DFT results

phosphorus substituting for silicon with added hydrogen close to the interface of SiO₂ with the (0001) and (000-1) faces of 4H-SiC, 5.8 Å inside 4H-SiC from interface 1, SiO₂/4H-SiC on the (0001) Si face; TASK (remark: one site in one model; shallow levels aren't counted; the passivant doesn't stay bonded at the defect); trap charge state in equilibrium with E_F at E_v of 4H-SiC 2 e; most stable charge state when E_F lies at the CBM of 4H-SiC 0.00 e